formula  space group  method  result
Ni2TeO6  #136  r2SCAN+U  Ni atomic magnetic moment μ(Ni) 1.20 Bohr magnetons
PuZrF6  Fm-3m  r²SCAN  Pu atomic magnetic moment μ(Pu) 4.99 Bohr magnetons; Zr atomic magnetic moment μ(Zr) 0.14 Bohr magnetons
CrMn3  P-4m2  r²SCAN  Cr atomic magnetic moment μ(Cr) -3.23 Bohr magnetons
BaSr19  P4/mmm  r²SCAN  Ba atomic magnetic moment μ(Ba) 0.04 Bohr magnetons